Computed values

Ag1 Mg1 Sr6, (100) slab, ~9 Å thick ({110} of the parent tetragonal lattice)
functional: DFT-r2SCAN
DOS near EF (about ±0.2 eV): 1.175 states/eV per atom

Ag3 Ga3 Mg1, (10-11) slab, thickness: approx. 13 Å, indexing: ordered cell
functional: SOGGA
remark: doubtful
DOS near EF (about ±0.2 eV): 0.270 states/eV per atom

Pd2Ni6N, (111) film, about 8 Å thick (on the ordered crystal's own axes), with Cu for the outermost Ni
functional: DFT-HSE06
DOS near EF (about ±0.2 eV): 0.322 states/eV per atom
spin polarisation of the electronic states near the Fermi level: -40.30 %
largest local magnetic moment (spin contribution): 0.998 μ_B

Ir1 Si1 Ta1 (001) surface in Pnma, 14.5 Å thick
functional: r2SCAN+D3(BJ)
DOS near EF (about ±0.2 eV): 0.562 states/eV per atom

Rh1 Ru4 Ti5 (110) surface in P4/mmm, 8.6 Å thick
functional: optB88-vdW
DOS near EF (about ±0.2 eV): 0.709 states/eV per atom

Au5 Ta1 (10-10) surface in P-62m, 12.8 Å thick
functional: HSE12s
DOS near EF (about ±0.2 eV): 0.468 states/eV per atom

Hf2 N3 Sc1 (10-10) surface in P-3m1, 8.2 Å thick
functional: DFT-r2SCAN
DOS near EF (about ±0.2 eV): 0.347 states/eV per atom

Ir2Rh in Immm, (001) surface, 8.1 Å film
functional: DFT-PBEsol
DOS near EF (about ±0.2 eV): 1.341 states/eV per atom

Mg3 Sr4, (110) slab, ~9 Å thick
functional: SG4
DOS near EF (about ±0.2 eV): 0.909 states/eV per atom

Ru1 Zr5 (110) surface in P4/mmm, 6.9 Å thick
functional: DFT-HSE06
DOS near EF (about ±0.2 eV): 0.922 states/eV per atom

LaZn2GaGe in Imm2, (100) surface, 8.5 Å film
functional: DFT-PBEsol
remark: doubtful
DOS near EF (about ±0.2 eV): 0.466 states/eV per atom

V10Mo in C2/m, (001) surface, 11.2 Å film
functional: DFT-PBEsol
DOS near EF (about ±0.2 eV): 1.507 states/eV per atom

B2 C1 Ni2 Sc1 (100) surface in I4/mmm, 6.7 Å thick
functional: DFT-HSE06
DOS near EF (about ±0.2 eV): 0.369 states/eV per atom

TiRh2Sn in I4/mmm, (100) surface, 6.1 Å film
functional: r2SCAN+SOC
DOS near EF (about ±0.2 eV): 0.784 states/eV per atom

Cu2 La1 P2 (11-20) surface in P-3m1, 7.9 Å thick
functional: r2SCAN+rVV10
DOS near EF (about ±0.2 eV): 0.507 states/eV per atom

MoNi2 in P6/mmm, (10-11) surface, 10.2 Å film
functional: r2SCAN+rVV10
DOS near EF (about ±0.2 eV): 0.941 states/eV per atom

Ag1 Au1 Ca1 Sr1, (110) slab, ca. 8 Å thick, outermost silver exchanged for mercury
functional: rev-vdW-DF2
DOS near EF (about ±0.2 eV): 0.833 states/eV per atom

Au1 Cu1 Hf1 Zn1 (110) surface in F-43m, 6.7 Å thick
functional: DFT-PBEsol
DOS near EF (about ±0.2 eV): 0.660 states/eV per atom

LaPdSn in P-62m
functional: r2SCAN+SOC
DOS near EF (about ±0.2 eV): 0.284 states/eV per atom

C1 N2 Zr6 (10-10) surface in P-31m, 9.8 Å thick
functional: DFT-PBEsol
DOS near EF (about ±0.2 eV): 0.962 states/eV per atom

Al2 Cu1 Ru3 in P-3m1
functional: DFT-HSE06
DOS near EF (about ±0.2 eV): 0.761 states/eV per atom

As1 Mn2 Sb1 in P-6m2
functional: v2-sregTM
DOS near EF (about ±0.2 eV): 0.543 states/eV per atom
average vF: 4.649 10⁵ m/s
spin polarisation of the electronic states near the Fermi level: -5.05 %
largest local magnetic moment (spin contribution): 3.541 μ_B

B19 VPt in Pmma
functional: DFT-HSE06
DOS near EF (about ±0.2 eV): 0.768 states/eV per atom
average vF: 4.286 10⁵ m/s

Mg3Pt2PdGa3 in P-62m
functional: DFT-r2SCAN
DOS near EF (about ±0.2 eV): 0.358 states/eV per atom

Pd1 Te1, (11-20) slab, ca. 10 Å thick, outermost palladium exchanged for iron
functional: DFT-PBEsol
DOS near EF (about ±0.2 eV): 0.772 states/eV per atom
largest local magnetic moment (spin contribution): 1.835 μ_B

SrAu4ZnIn, (100) film, about 7 Å thick, with Cu for the outermost Au
functional: DFT-r2SCAN
remark: doubtful
DOS near EF (about ±0.2 eV): 0.327 states/eV per atom

Ba4 P1 Pt1, (001) slab, roughly 10 angstroms thick, using the ordered phase's crystallographic axes, outermost platinum atoms replaced by palladium
functional: DFT-r2SCAN
DOS near EF (about ±0.2 eV): 0.832 states/eV per atom

Mg3La2Pd2 in C2/m, (100) surface, 9.6 Å film
functional: rev-vdW-DF2
DOS near EF (about ±0.2 eV): 0.747 states/eV per atom

Ca6 Mg2 N1 (111) surface in Fm-3m, 17.7 Å thick
functional: DFT-HSE06
DOS near EF (about ±0.2 eV): 0.641 states/eV per atom

Ag2 Au1 Pt1 (010) surface in C2/m, 5.6 Å thick
functional: DFT-PBEsol
DOS near EF (about ±0.2 eV): 0.357 states/eV per atom

PdNi6 in R-3m, (11-20) surface, 6.3 Å film
functional: DFT (LDA)
DOS near EF (about ±0.2 eV): 1.818 states/eV per atom
spin polarisation of the electronic states near the Fermi level: -77.02 %
largest local magnetic moment (spin contribution): 0.808 μ_B

Mo1 P1 in I41md
functional: DFT-r2SCAN
DOS near EF (about ±0.2 eV): 0.566 states/eV per atom
average vF: 4.204 10⁵ m/s